At the r2SCAN meta-GGA level, the Si_Zn–Vac_Zn complex in wurtzite ZnO [No. 186] (charge 0, atom: O with 3 Zn at 1.88 to 1.89 Å, 2.1 Å from the defect) shows a Bader charge of O (ground state) of -1.24 e and a change in the Bader charge of O (from the perfect crystal) of 0.03 e. At the r²SCAN on r²SCAN+rVV10 geometries level, an O atom (in CH2O; bonded to C, and to 2 Mo of the surface) of the adsorbed product of the step OMe* → H2C=O* + H* (earlier: OMe is adsorbed alone) on clean Mo(110) surface (adsorbate coverage of 0.89 per nm²) (remark: the product may have lower forms) shows a Bader charge of O (ground state) of -1.11 e, a Bader charge of O (with the core hole, counting its charge) of -0.74 e and an adsorbate's gain of Bader electrons with the core hole (which overstates the charge transfer) of 0.64. According to r2SCAN meta-GGA, Oᵢ migration in cubic V [No. 229] (O in 4-fold V coordination at the rate-determining saddle point for three-dimensional diffusion) (remark: run without spin, though r2SCAN would give the crystal moments) has a Bader charge of O of -1.32 e and a Bader volume of O of 9.0 Å³. According to r²SCAN on r²SCAN+rVV10 geometries, an O atom (in C2H3O2; bonded to C, and to Zr of the surface; one of 2 alike) of reacted acetic acid (split into C2H3O2 (on Zr) and H (on O)) on bare monoclinic ZrO2(-111) (coverage 0.75 per nm²) (remark: other products may be lower) has a Bader charge of O (ground state) of -1.28 e, a Bader charge of O (with the core hole, counting its charge) of -0.75 e and an adsorbate's gain of Bader electrons with the core hole (which overstates the charge transfer) of 0.20. At the r²SCAN on r²SCAN+rVV10 geometries level, a surface O atom (bonded to H and Si, and to Hf of the adsorbate; 3.4 Å below the adsorbate-free surface's top heavy atom) beside intact adsorbed HfCl4 on (101) face of alpha-cristobalite SiO₂ with 2.4 O-bound trimethylsilyl groups and 2.4 OH groups per square nanometre (adsorbate coverage of 0.61 per nm²) (remark: one of several forms of this termination) shows a Bader charge of O (ground state) of -1.47 e and a Bader charge of O (with the core hole, counting its charge) of -0.91 e. According to r2SCAN meta-GGA, an O atom (bonded to 2 Hf at 2.09 to 2.21 Å and 2 W at 2.17 to 2.23 Å; 1.8 Å into the monoclinic HfO2(010) from the electrode's outer plane) in a stack of W(110)/m-HfO₂(010)/W(110) stack with 5.6 extra O atoms per nm² (remark: one small model of the interface) has a Bader charge of O (ground state) of -1.32 e and a gain of electrons on the atom with a core hole (in the bands within about 1 eV of the Fermi level) of -0.02. At the r²SCAN on r²SCAN+rVV10 geometries level, a surface O atom (bonded to 3 Hf, and to Mo of the adsorbate; 1.3 Å below the adsorbate-free surface's top heavy atom) beside the adsorbed product of the step O-H* + Mo(NtBu)2(NMe2)2 → O-Mo(NtBu)2(NMe2)* + HNMe2 on hydroxylated monoclinic HfO2(-111), with 2.3 terminal OH and 2.3 bridging OH per nm² (coverage 0.76 per nm²) (remark: the product may have lower forms) shows a Bader charge of O (ground state) of -1.34 e and a Bader charge of O (with the core hole, counting its charge) of -0.83 e. According to r²SCAN on r²SCAN+rVV10 geometries, an O atom (in OH; bonded to H, and to Si of the surface) of reacted CF3COOH (split into OH (on Si) and C2F3O (on Ni and Si)) on clean (010) face of orthorhombic NiSi (Pnma, shortest axis b) (adsorbate coverage of 0.89 per nm²) (remark: the thin slab distorts; the surface is metastable, as it has a lower form; other products may be lower) has a Bader charge of O (ground state) of -1.47 e, a Bader charge of O (with the core hole, counting its charge) of -0.91 e and an adsorbate's gain of Bader electrons with the core hole (which overstates the charge transfer) of 0.37.